Calculated properties

gaseous RhCp(OH2), name: aqua(cyclopentadienyl)rhodium | G0W0@ωB97X-D3(BJ)//ωB97X-D3(BJ) (remark: not checked against measurements) | binding energy of the occupied level numbered 19 from the HOMO, degenerate sets counted once: 33.7 eV
gaseous Hf(NiPr2)(OMe)3, name: (diisopropylamido)trimethoxohafnium | G0W0@ωB97X-D3(BJ)//ωB97X-D3(BJ) (remark: not checked against measurements) | binding energy of the occupied level numbered 19 from the HOMO, degenerate sets counted once: 16.1 eV | binding energy of the occupied level numbered 20 from the HOMO, degenerate sets counted once: 18.2 eV | binding energy of the occupied level numbered 21 from the HOMO, degenerate sets counted once: 19.1 eV | binding energy of the occupied level numbered 22 from the HOMO, degenerate sets counted once: 21.7 eV | binding energy of the occupied level numbered 23 from the HOMO, degenerate sets counted once: 22.1 eV | binding energy of the occupied level numbered 24 from the HOMO, degenerate sets counted once: 22.7 eV
gaseous Si(tBu)Cl2, name: (tert-butyl)dichlorosilicon | G0W0@ωB97X-D3(BJ)//ωB97X-D3(BJ) (remark: not checked against measurements) | binding energy of the occupied level numbered 19 from the HOMO, degenerate sets counted once: 25.5 eV | binding energy of the occupied level numbered 20 from the HOMO, degenerate sets counted once: 25.9 eV
gaseous SiCl3(OCH2CF3), name: trichloro(2,2,2-trifluoroethoxy)silane | G0W0@ωB97X-D3(BJ)//ωB97X-D3(BJ) (remark: not checked against measurements) | binding energy of the occupied level numbered 19 from the HOMO, degenerate sets counted once: 20.6 eV | binding energy of the occupied level numbered 20 from the HOMO, degenerate sets counted once: 22.9 eV | binding energy of the occupied level numbered 21 from the HOMO, degenerate sets counted once: 25.6 eV | binding energy of the occupied level numbered 22 from the HOMO, degenerate sets counted once: 25.9 eV | binding energy of the occupied level numbered 23 from the HOMO, degenerate sets counted once: 26.9 eV | binding energy of the occupied level numbered 24 from the HOMO, degenerate sets counted once: 33.0 eV
gaseous MoCl3(NCMe)2, name: bis(acetonitrile)trichloromolybdenum | G0W0@ωB97X-D3(BJ)//ωB97X-D3(BJ) (remark: not checked against measurements) | binding energy of the occupied level numbered 19 from the HOMO, degenerate sets counted once: 22.8 eV | binding energy of the occupied level numbered 20 from the HOMO, degenerate sets counted once: 23.1 eV | binding energy of the occupied level numbered 21 from the HOMO, degenerate sets counted once: 25.8 eV | binding energy of the occupied level numbered 22 from the HOMO, degenerate sets counted once: 29.9 eV
gaseous SiMe2(NiPr2), name: (diisopropylamido)dimethylsilicon | G0W0@ωB97X-D3(BJ)//ωB97X-D3(BJ) (remark: not checked against measurements) | binding energy of the occupied level numbered 19 from the HOMO, degenerate sets counted once: 18.5 eV | binding energy of the occupied level numbered 20 from the HOMO, degenerate sets counted once: 19.8 eV | binding energy of the occupied level numbered 21 from the HOMO, degenerate sets counted once: 22.0 eV | binding energy of the occupied level numbered 22 from the HOMO, degenerate sets counted once: 22.4 eV | binding energy of the occupied level numbered 23 from the HOMO, degenerate sets counted once: 23.3 eV | binding energy of the occupied level numbered 24 from the HOMO, degenerate sets counted once: 24.9 eV
gaseous VCl3(NHMe), name: trichloro(methylamido)vanadium | G0W0@ωB97X-D3(BJ)//ωB97X-D3(BJ) (remark: not checked against measurements) | binding energy of the occupied level numbered 19 from the HOMO, degenerate sets counted once: 28.1 eV
gaseous CoFCl2, name: dichlorofluorocobalt | G0W0@ωB97X-D3(BJ)//ωB97X-D3(BJ) (remark: not checked against measurements) | binding energy of the occupied level numbered 19 from the HOMO, degenerate sets counted once: 17.0 eV | binding energy of the occupied level numbered 20 from the HOMO, degenerate sets counted once: 17.6 eV | binding energy of the occupied level numbered 21 from the HOMO, degenerate sets counted once: 18.2 eV | binding energy of the occupied level numbered 22 from the HOMO, degenerate sets counted once: 25.3 eV | binding energy of the occupied level numbered 23 from the HOMO, degenerate sets counted once: 25.7 eV | binding energy of the occupied level numbered 24 from the HOMO, degenerate sets counted once: 25.9 eV
gaseous Fe(dmbd)(CO)3, name: tricarbonyl(2,3-dimethylbutadiene)iron | G0W0@ωB97X-D3(BJ)//ωB97X-D3(BJ) (remark: not checked against measurements) | binding energy of the occupied level numbered 19 from the HOMO, degenerate sets counted once: 16.7 eV | binding energy of the occupied level numbered 20 from the HOMO, degenerate sets counted once: 18.6 eV | binding energy of the occupied level numbered 21 from the HOMO, degenerate sets counted once: 19.0 eV | binding energy of the occupied level numbered 22 from the HOMO, degenerate sets counted once: 20.1 eV | binding energy of the occupied level numbered 23 from the HOMO, degenerate sets counted once: 21.7 eV | binding energy of the occupied level numbered 24 from the HOMO, degenerate sets counted once: 23.0 eV
gaseous Y(EtCp)2, name: bis(ethylcyclopentadienyl)yttrium | G0W0@ωB97X-D3(BJ)//ωB97X-D3(BJ) (remark: not checked against measurements) | binding energy of the occupied level numbered 19 from the HOMO, degenerate sets counted once: 24.6 eV | binding energy of the occupied level numbered 20 from the HOMO, degenerate sets counted once: 26.5 eV | binding energy of the occupied level numbered 21 from the HOMO, degenerate sets counted once: 31.3 eV